TiO2(101) (anatase, clean surface), surface Ti atom (bonded to 5 O and H; 0.8 Å below the adsorbate-free surface's top heavy atom) beside intact adsorbed SiH3(NiPr2), at a coverage of 0.86/nm² | r2SCAN on r2SCAN+rVV10 geometries (remark: less sure, as electrons probably drifted into a level that the hole pulls down) | Bader charge of Ti (with the core hole, counting its charge) 2.03 e